Calculated properties

crystal  case  theory  remark  result
decomposition of SiH2Cl2* to SiHCl2* + H* over silicon-terminated NbSi2(10-12) with preadsorbed fluorine (16.3 atoms/nm²)  lateral cell area: 1.53 nm²  harmonic transition-state theory on r2SCAN+rVV10//rev-vdW-DF2  the same calculation in rev-vdW-DF2 missed its lab check on clean surfaces' barriers; the surface itself rearranges; the layer rearranges into a lower form than its reference; it may split as it lands; the layer has a lower arrangement that the search missed; counts from the reactant's rearranged layer; may include a further rebuilding of the surface; no saddle, and the path may rise further  log10 of the forward rate constant in s⁻¹ at 200 °C -2.3; log10 of the forward rate constant in s⁻¹ at 300 °C 0.4; log10 of the forward rate constant in s⁻¹ at 400 °C 2.3
AlH3(N(CH3)3)* → AlH3* + N(CH3)3* on the Al-terminated Ni2Al3(10-11) surface  -  harmonic transition-state theory on optB88-vdW//rev-vdW-DF2  the same calculation in rev-vdW-DF2 missed its lab check on barriers; the barrier may be too low, as DFT didn't follow the whole path  log10 of the forward rate constant in s⁻¹ at 200 °C 3.5; log10 of the forward rate constant in s⁻¹ at 300 °C 5.3; log10 of the forward rate constant in s⁻¹ at 400 °C 6.6; log10(k_rev/s⁻¹) at 300 °C, per site at unit coverages 4.9; log10 of the reactive sticking probability at 300 °C 0.0
the reaction Rh(EtCp)(CO)2* + O* → Rh(CO)2* + cyclo[C(CH2CH3)(O)CHCHCHCH]* on Rh(111) precovered with 7.6 O per nm²  1.57 nm² cell  harmonic transition-state theory on r2SCAN+rVV10//rev-vdW-DF2  the same calculation in rev-vdW-DF2 missed its lab check on clean surfaces' barriers; the layer rearranges into a higher form than its reference, and a lower one may exist; the layer has a lower arrangement that the search missed; the barrier may be too high, as the path starts above the reactants' lowest state; the search may have missed a lower arrangement of the layer; the path may rise further; the barrier may be too low, as DFT didn't follow the whole path; a lower path may have been missed; only an estimate, as no saddle converged; the slab's lower magnetic state isn't used; may be too fast, as any rise to the separated fragments isn't counted  log₁₀(k1/s⁻¹), forward step, per site with θ = 1 for each adsorbed reactant, T = 200 °C -20.4; log₁₀(k1/s⁻¹), forward step, per site with θ = 1 for each adsorbed reactant, T = 300 °C -14.8; log₁₀(k1/s⁻¹), forward step, per site with θ = 1 for each adsorbed reactant, T = 400 °C -10.8
reaction C5H6* → C5H5* + H* on the Al-terminated NiAl(100) surface  -  harmonic transition-state theory on optB88-vdW//rev-vdW-DF2  the same calculation in rev-vdW-DF2 missed its lab check on barriers  log10 of the forward rate constant in s⁻¹ at 200 °C 2.6; log10 of the forward rate constant in s⁻¹ at 300 °C 4.6; log10 of the forward rate constant in s⁻¹ at 400 °C 6.1; log10(k_rev/s⁻¹) at 300 °C, per site at unit coverages 1.8; log10 of the reactive sticking probability at 300 °C 0.0
reaction Ru(cod)(CO)3* → Ru(cod)(CO)2* + CO* on Ru(0001) precovered with 7.5 NH per nm²  1.59 nm² cell, cod: 1,5-cyclooctadiene  harmonic transition-state theory on rev-vdW-DF2  this method missed its lab check on clean surfaces' barriers; it may split as it lands; the layer has a lower arrangement that the search missed; may be too fast, as any rise to the separated fragments isn't counted  log10 of the forward rate constant in s⁻¹ at 200 °C 11.9; log10 of the forward rate constant in s⁻¹ at 300 °C 12.1; log10 of the forward rate constant in s⁻¹ at 400 °C 12.2
hydrogen transfer to the surface (Si2H6* → SiH3SiH2* + H*) on Si-terminated TaSi2(10-12) with an initial Si adatom density of 11.8 nm⁻²  lateral cell area: 1.53 nm²  harmonic transition-state theory on optB88-vdW//rev-vdW-DF2  the same calculation in rev-vdW-DF2 missed its lab check on clean surfaces' barriers  log10 of the forward rate constant in s⁻¹ at 200 °C 4.8; log10 of the forward rate constant in s⁻¹ at 300 °C 6.0; log10 of the forward rate constant in s⁻¹ at 400 °C 6.9; log10(k_rev/s⁻¹) at 300 °C, per site at unit coverages -3.5; log10 of the reactive sticking probability at 300 °C -4.7
formation of HCN* and H* from adsorbed CH2N on (010)-oriented ScSi with Sc/Si surface termination (Miller indices for c < a < b)  -  harmonic transition-state theory on r2SCAN+rVV10//rev-vdW-DF2  the same calculation in rev-vdW-DF2 missed its lab check on barriers  log10 of the forward rate constant in s⁻¹ at 200 °C 5.0; log10 of the forward rate constant in s⁻¹ at 300 °C 6.4; log10 of the forward rate constant in s⁻¹ at 400 °C 7.3; log10(k_rev/s⁻¹) at 300 °C, per site at unit coverages 7.1
reaction Ir(C2H4)2(Cp)* → Ir(C2H4)(Cp)* + C2H4* on Ir(211) precovered with 1.6 (Cp) per nm²  lateral cell area: 1.82 nm²  harmonic transition-state theory on r2SCAN+rVV10//rev-vdW-DF2  the same calculation in rev-vdW-DF2 missed its lab check on clean surfaces' barriers; an adsorbate's ring lies on the surface, and has nearly left its metal; may be too fast, as any rise to the separated fragments isn't counted  log10 of the forward rate constant in s⁻¹ at 200 °C 9.4; log10 of the forward rate constant in s⁻¹ at 300 °C 10.1; log10 of the forward rate constant in s⁻¹ at 400 °C 10.6
reaction Hf(N(CH3)2)2Cp(NH)* → Hf(N(CH3)2)2CpN* + H* on Hf/N-terminated HfN(100)  -  harmonic transition-state theory on rev-vdW-DF2  this method missed its lab check on barriers  log10 of the forward rate constant in s⁻¹ at 200 °C -7.9; log10 of the forward rate constant in s⁻¹ at 300 °C -4.2; log10 of the forward rate constant in s⁻¹ at 400 °C -1.6; log10(k_rev/s⁻¹) at 300 °C, per site at unit coverages -1.9
reaction AlH(N(CH3)2)2* → AlH(N(CH3)2)* + N(CH3)2* on Al/Cu-terminated θ-CuAl2(101)  -  harmonic transition-state theory on optB88-vdW//rev-vdW-DF2  the same calculation in rev-vdW-DF2 missed its lab check on barriers  log10 of the forward rate constant in s⁻¹ at 200 °C 8.1; log10 of the forward rate constant in s⁻¹ at 300 °C 9.1; log10 of the forward rate constant in s⁻¹ at 400 °C 9.9; log10(k_rev/s⁻¹) at 300 °C, per site at unit coverages 10.1; log10 of the reactive sticking probability at 300 °C 0.0
reaction Ti(N(CH3)2)Cl2* → TiCl2* + N(CH3)2* on Si-terminated C49-TiSi2(021) (axes a < c < b)  -  harmonic transition-state theory on rev-vdW-DF2  this method missed its lab check on barriers  log10 of the forward rate constant in s⁻¹ at 200 °C 11.0; log10 of the forward rate constant in s⁻¹ at 300 °C 11.2; log10 of the forward rate constant in s⁻¹ at 400 °C 11.4; log10(k_rev/s⁻¹) at 300 °C, per site at unit coverages 7.7
reaction Mo(CH2CHCH2)Cp(CO)2* → Mo(CH2CCH2)Cp(CO)2* + H* on Mo(321) precovered with 1.8 CH2CHCH2 per nm²  lateral cell area: 1.67 nm²  harmonic transition-state theory on RPBE//rev-vdW-DF2  the layer rearranges into a higher form than its reference, and a lower one may exist; an adsorbate's ring lies on the surface, and has nearly left its metal; the search may have missed a lower arrangement of the layer; may be too fast, as any rise to the separated fragments isn't counted  log10 of the forward rate constant in s⁻¹ at 200 °C 3.7; log10 of the forward rate constant in s⁻¹ at 300 °C 5.5; log10 of the forward rate constant in s⁻¹ at 400 °C 6.7